At the LAK with a full core hole on r2SCAN geometries level, an O atom (of a hydroxyl; neighbours Ga at 1.87 Å (which has 4 O), Ga at 1.99 Å (5 O); H at 0.969 Å; 0.97 Å from the defect) at interstitial H (charge +1; as a hydroxyl; nearest metals Ga at 2.4 Å, Ga at 2.5 Å, Ga at 2.6 Å, Ga at 3.0 Å and Ga at 3.4 Å) in amorphous In-Ga oxide (In:Ga = 1:5) (1 eV broadening, energy scale calibrated to ZnO's measured peak) (remark: not checked against measurements; a learned potential made the glass) shows an O K-edge XAS peak cross-section (1st of 2 peaks) of 1.66 Mb and a σ_peak (O K-edge, 2nd of 2 peaks) of 0.78 Mb. At the HISS + transition-state theory with r2SCAN prefactors level, interstitial H in amorphous In-Ga-Sn-Zn oxide (In:Ga:Sn:Zn = 2:1:1:2) (145-atom sample no. 5) (remark: a learned potential made the glass; the activation energy is too high, to judge by measurements on In-Ga-Zn oxides) shows a defect diffusivity at 100 °C in charge state +1, as log10(D in cm²/s) of -21.0, a defect diffusivity at 200 °C in charge state +1, as log10(D in cm²/s) of -16.7, a defect diffusivity at 300 °C in charge state +1, as log10(D in cm²/s) of -13.8 and a defect diffusivity at 400 °C in charge state +1, as log10(D in cm²/s) of -11.9. At the r2SCAN meta-GGA level, Ti solute at the fcc Al Σ5 (001) twist boundary (1.25 solute atoms per nm²) (remark: this method missed its lab check) shows an energy change on moving the solute from its most stable bulk Al site to the most stable segregation site (negative if bound) of -0.26 eV. According to r2SCAN molecular dynamics, the recoil ejection of SiBr from the surface of bare buckled-dimer Si(100)-p(2×2) + Br (6.8 nm⁻²) (kick along the outward normal to the group SiBr as a whole, which has 3 Si-Si bonds to the surface and whose Si lies 2.10 Å below the highest atom, 1.18 nm² cell at 0 K, one trajectory after a recoil of 16.57 eV) has an outward normal displacement Δz of SiBr at 81.56 fs of 3.58 Å, an outward normal displacement Δz of SiBr at 95.44 fs of 4.08 Å, an outward normal displacement Δz of SiBr at 107.73 fs of 4.50 Å and an outward normal displacement Δz of SiBr at 122.6 fs of 5.02 Å. At the HSE06 ΔSCF on r2SCAN+rVV10 geometries level, an O atom (bonded to H and C) of intact adsorbed HCOOH on clean InP(110) surface (coverage 0.68 per nm²) (remark: its lab check passed, but had no case like this; less sure, as electrons probably drifted into a level that the hole pulls down) shows an O 1s core-level binding energy (CLBE, from the surface's pre-adsorption vacuum level, aligned to one measured peak) of 538.86 eV. According to DFT (PBEsol), germanium interstitial migration in hafnium silicate (HfSiO₄) (space group No. 141) (path: the lowest for long-range travel along one line, charge +4) (remark: depends on the cell's size; a rival form or path lies close; not checked against measurements) has an activation volume for migration (positive when the barrier increases with pressure) of -0.6 Å³, a strain derivative of the migration barrier for biaxial strain in the (001) plane (tensile positive) of 3 meV/%, a lowest (signed) strain coefficient of the migration energy among orientations, under uniaxial tension along [100] of -27 meV/% and a largest (most positive) strain coefficient of the migration energy among orientations, under uniaxial tension along [100] of 30 meV/%. According to r2SCAN meta-GGA, Si (Fd-3m) doped with 1.56 at.% substitutional O (7.7×10²⁰ cm⁻³) (periodic array of neutral dopants, at the undoped r2SCAN lattice, site symmetry mm2, no spin-orbit coupling) (remark: not checked against measurements) has a change in energy on doping of the lowest level arising from the conduction band edge splitting of 0.024 eV, an unfolding weight of the lowest-energy CBM sublevel of 83 %, a ΔE of the second-lowest split CBM level (doped minus undoped) of 0.166 eV and a spectral weight of the second-lowest sublevel of the split CBM of 11 %. According to HSE06 on r2SCAN geometries, an In atom (bonded to 6 O; 2.82 Å from the defect) at interstitial H (charge +1; as a hydroxyl; nearest metals In at 2.4 Å, In at 2.6 Å, In at 2.6 Å, In at 2.8 Å and In at 2.9 Å) in non-crystalline In-Ga oxide of metal composition In:Ga = 3:1 (remark: such values missed their lab check, which had only other elements; a learned potential made the glass) has a ¹¹⁵In quadrupolar coupling constant C_Q of -208 MHz. According to r2SCAN+rVV10, one CH₄ molecule on free-standing monolayer h-BN with a pyrene-shaped 16-atom pore (four fused rings) whose 10 edge atoms are each terminated by one H (the relaxed defect's two sides differ, and one is called the upper) (remark: the top lies outside the opening, and another way may avoid it) has a ΔZPVE at the translocation transition state (free gas as reference) of 0.018 eV. According to transition-state theory with Eckart tunneling on r2SCAN-D4//ωB97X-D3(BJ), the bimolecular gas-phase abstraction step Br + Al(CH₃)₂Cl → Al(CH₂)(CH₃)Cl + HBr (remark: the pair may be trapped as a complex) has a log10(k_∞/cm³ molecule⁻¹ s⁻¹) at 100 °C of -13.3, a log10(k_∞/cm³ molecule⁻¹ s⁻¹) at 200 °C of -12.8, a log10(k_∞/cm³ molecule⁻¹ s⁻¹) at 300 °C of -12.4 and a log10(k_∞/cm³ molecule⁻¹ s⁻¹) at 400 °C of -12.2. At the r2SCAN meta-GGA level, Hf migration by the vacancy mechanism in TiN (space group Fm-3m) (on Ti's site, paired with a vacancy of Ti, rich limits set by the pure elements or spontaneous vacancies, ignoring other compounds) (remark: this method missed its lab check; diffusion in real samples may be far faster) shows a diffusion activation energy at the equilibrium vacancy concentration under Ti-rich conditions of 6.78 eV and a diffusion activation energy at the equilibrium vacancy concentration under N-rich conditions of 4.57 eV. At the PBEsol on r2SCAN geometries level, an extra In atom in amorphous TiN (relaxed from the largest voids, mean over sites) (remark: the same calculation in r2SCAN missed its lab check; a learned potential made the glass; the glass settled further at some sites; single hops understate the barrier to diffusion) shows a solution energy at the saddle point of the lowest-barrier hop, relative to bulk In of 4.35 eV. At the DD-RSH-CAM level, manganese on the magnesium site (MnMg) in Mg₃CdTe₄ (space group No. 215) (an ordered alloy) (remark: this method missed its lab check) shows an only thermodynamically stable charge state of 0.00 e. According to ωB97M-V/C-PCM//B3LYP-D4, the HF/HCl-driven aqueous cleavage of the Si-O bond in the SiO_xN_y model cluster Si(NH₂)₃-OSiH₃ (3 further explicit waters, etchant at 1 mol/L, its parts already together, associative path) (remark: this method missed its lab check; the change with temperature is unreliable; probably overstates the barrier, as another protonated group would leave first) has a decadic logarithm of the Eyring–Polanyi rate per bond in s⁻¹ at 80 °C with the pre-formed etchant complex at 1 mol dm⁻³ of -1.4. At the harmonic transition-state theory on r2SCAN+rVV10//rev-vdW-DF2 level, the dissociation of adsorbed SiHCl₃ into adsorbed SiHCl₂ and Cl on the F-covered, Si-terminated NbSi₂(101̄2) surface (16.3 F nm⁻²) (1.53 nm² cell) (remark: the same calculation in rev-vdW-DF2 missed its lab check on clean surfaces' barriers; the surface itself rearranges; the layer rearranges into a higher form than its reference, and a lower one may exist; an adsorbed state may be short-lived; the layer has a lower arrangement that the search missed; the barrier may be too high, as the path starts above the reactants' lowest state; may include a further rebuilding of the surface) shows a log10 of the reverse rate constant in s⁻¹ at 300 °C, per site at unit coverages of -11.5. According to HSE06 hybrid DFT, an N vacancy near the interface of Si4O5N2 on Si(001) (3.0 Å into the amorphous Si4O5N2 from interface 2, at a site bonded to 3 Si) (remark: one site in one model; the defect moves or rebonds away from this site; its rebonding leaves an atom further out short of a bond; this method missed its lab check) has an effective correlation energy U (negative for negative-U behavior), charge state 0 of 0.04 eV. According to r2SCAN (VASP), Cu_i at the (0001) single Shockley SF (3,1) in silicon carbide (SiC) (space group No. 186) (4H polytype, Zhdanov numbers counted towards the Si face, charge +1) (remark: not checked against measurements; uncertain by about 0.005 eV from the potential step across the fault) has a segregation energy E_fault − E_far for the lowest site near the polar fault's middle, with E_far taken on the side where the guest's energy is lower of 0.014 eV. According to HSE06 on r2SCAN geometries, a Ga atom (bonded to 5 O at 1.87 to 1.99 Å) in amorphous Ga₂O₃ (a-Ga₂O₃) (defect-free, quenched sample 8) (remark: such values missed their lab check; a learned potential made the glass; the sign means little, as η is near 1) has a ⁷¹Ga quadrupole coupling constant (C_Q) of 22.3 MHz. According to harmonic transition-state theory on RPBE//rev-vdW-DF2, the reaction AlH3(N(CH3)3)* → AlH3* + N(CH3)3* on Mo(110) precovered with 2.3 (Cp) per nm² (1.75 nm² cell) (remark: may be too fast, as any rise to the separated fragments isn't counted) has a log10 of the probability of reaction per impinging gas molecule at 300 °C, provided the layer does not block it of 0.0. According to RPBE//rev-vdW-DF2, the reaction MoO2Br2(g) + 5 Si2Cl6(g) + 2 H2(g) → MoSi2(s) + 1/2 SiBr4(g) + 15/2 SiCl4(g) + 2 H2O(g) (remark: this method missed its lab check, putting depositions too far uphill) has a ΔE_rxn (electronic) of -2.40 eV, a ΔG at 200 °C with each gas at 1 bar of -3.09 eV, a ΔG at 300 °C with each gas at 1 bar of -3.26 eV and a ΔG at 400 °C with each gas at 1 bar of -3.43 eV. According to HSE06 on r2SCAN geometries, an O atom (bonded to 2 In and 1 Ga; 1.26 Å from the defect) at interstitial H (charge +1; as a hydroxyl; nearest metals Ga at 2.4 Å, Ga at 2.5 Å, In at 2.6 Å, In at 2.6 Å and In at 2.7 Å) in amorphous In-Ga oxide (In:Ga = 1:1) (remark: such values missed their lab check; a learned potential made the glass) has a ¹⁷O C_Q of 2.17 MHz. At the ωB97X-D3(BJ) level, the protonolysis reaction SiH₂I₂(g) + HN(CH₃)₂(g) → SiHI₂N(CH₃)₂(g) + H₂(g) shows a d(Si–N) of the new bond in the first product of 1.70 Å, a Mayer bond index for the Si-N bond formed in the first product of 1.25, a q_Hirshfeld(Si) in product 1 of 0.29 e, a H–H bond distance (new bond, second product) of 0.76 Å and a H–H Mayer bond order (newly formed bond, second product) of 1.00. According to HISS, F_O in amorphous In-Ga-Zn-O (In:Ga:Zn = 2:3:1) (mean over sites) (remark: a learned potential made the glass; not checked against measurements; some of the neutral vacancies are shallow in r2SCAN, and may ionise in a larger cell) has a Fermi level, counted upwards from the conduction band minimum, at which the ion takes two electrons and parts into a neutral O vacancy and a distant ion (charge +1) of 0.17 eV. At the r2SCAN on r2SCAN+rVV10 geometries level, a Ti atom (in C11H19O2Ti; bonded to 2 O and 5 C, and to O of the surface) of the adsorbed product of the step O-Ti(C5Me5)(OMe)2* + H2O → O-Ti(C5Me5)(OH)(OMe)* + MeOH (earlier: Ti(C5Me5)(OMe)3 binds at O-H and loses OMe as MeOH) on OH-terminated anatase TiO₂(001) (4.7 terminal OH nm⁻²) (coverage 0.78 per nm²) (remark: the real surface's full reconstruction is left out; the product may have lower forms) shows a net Bader charge of the titanium atom in the ground state of 2.09 e, a Q_Bader of Ti (final state, incl. core-hole charge) of 1.83 e and an increase in the adsorbate's Bader electron population with the core hole (an overestimate of the charge transfer) of 0.33. According to r2SCAN meta-GGA, Si on In's site next to Zn on In's site in bixbyite In2O3 (space group Ia-3) (charge 0, C1 symmetry, local vibrational mode: the 2nd highest of 4 found about its light atoms, mainly a stretch of O-Si) (remark: its lab check passed, but had no case like this; the structure may be metastable in r2SCAN) has a ²⁸Si→³⁰Si isotope shift of the harmonic frequency for the defect's Si atom of -4.8 cm⁻¹ and a change in harmonic vibrational frequency on ¹⁸O labelling of one ¹⁶O lying 1.69 Å from the Si of the defect of -14.6 cm⁻¹. According to PBEsol ΔSCF on HSE06 geometries, an O atom (bonded to 1 H at 0.96 Å, 1 Si at 1.68 Å and 1 In at 2.39 Å; bonded to the added H; 2.0 Å into the amorphous SiO2 from the interface) at interstitial H (charge +1; 2.8 Å into the amorphous SiO2 from the interface) in a stack of a-SiO₂ on a-InGaZnO₄ (model 2) (remark: atoms' shifts narrowly missed their lab check; one small model of the interface) has a change in the same atom's O 1s binding energy on introducing the defect of 3.65 eV, an initial-state term of ΔE_B(O 1s) relative to the same atom in the defect-free model of 2.93 eV and a core-hole screening contribution to the O 1s shift with respect to the same atom in the absence of the defect of 0.72 eV. According to DD-r2SCAN, a defect pair of scandium on the hafnium site and an oxygen vacancy (ScHf–VO) in hafnium oxide (HfO₂) (space group No. 29) (in its lowest form at each charge) (remark: not checked against measurements) has a lowest principal value of the elastic dipole tensor for q = -1, E_F = E_VBM (positive = expansive) of -4.1 eV, a middle eigenvalue of the elastic dipole tensor, charge state -1, E_F at the valence band maximum (positive for lattice expansion) of -2.8 eV and a largest eigenvalue of the defect force-dipole tensor at charge -1, with the Fermi level at the valence band edge (positive when the defect expands the lattice) of 1.8 eV. At the HSE06 hybrid DFT level, a defect pair of lanthanum on the zirconium site and yttrium on the zirconium site (LaZr–YZr) in monoclinic zirconia (space group No. 14) (charge -1, spin 1/2, about C1 symmetry, nucleus: Y with 7 O at 2.16 to 2.48 Å, part of the defect, 2.17 Å from the atom with the most spin) (remark: this charge is never the stable one; the isotropic part lacks core polarization) shows a smallest-magnitude principal component of A(⁸⁹Y) of 7.03 MHz, a ⁸⁹Y hyperfine A-tensor eigenvalue of second-largest magnitude of 8.30 MHz and a largest-magnitude principal component of A(⁸⁹Y) of 8.83 MHz. At the HSE06 hybrid DFT level, niobium on the silicon site (NbSi) in zinc-blende SiGe (an ordered alloy, charge -1, spin 1, about Td symmetry, nucleus: Nb with 4 Ge at 2.53 Å, part of the defect and with the most spin) (remark: transition-metal guests' couplings missed their lab check; much of the isotropic part may be the PAW potential's error; the PAW potential put a test molecule's isotropic part far off; the orbital term is left out, and may be large) shows an isotropic HFCC of niobium-93 of -47.8 MHz. At the r2SCAN meta-GGA level, a defect pair of zirconium on the silicon site and zirconium on the silicon site (ZrSi–ZrSi) in alpha-quartz silica (net spin 0 μB at charge 0 and 1 μB at charge -1, in a metastable form at charge 0) (remark: the same atoms are lower as another defect; the pair isn't bound at some charges; from an extrapolated curve; such values missed their lab check) shows a relaxation energy in charge state -1, from the equilibrium geometry of charge state 0 of 1.91 eV and a HR factor, q = -1, starting at the q = 0 geometry of 59. At the r2SCAN ΔSCF on r2SCAN+rVV10 geometries level, a C atom (bonded to 3 H and Si; one of 2 alike) of intact adsorbed SiMe2(NMe2)2 on clean Pd(111) (coverage 0.95 per nm²) (remark: its lab check passed, but had no case like this) shows a C 1s core-level binding energy relative to E_F (calibrated against one experimental peak) of 284.23 eV. At the rev-vdW-DF2 level, the surface reaction SiH₃CH₃_ad → SiH₂CH₃_ad + H_ad on Si-terminated WSi₂(112) (tetragonal phase) in the presence of 6.4 coadsorbed Br per nm² (1.24 nm² cell) (remark: this method missed its lab check on clean surfaces' barriers; the layer has a lower arrangement that the search missed; the surface itself rearranges) shows an apparent activation energy relative to the gas-phase reactant of 0.53 eV.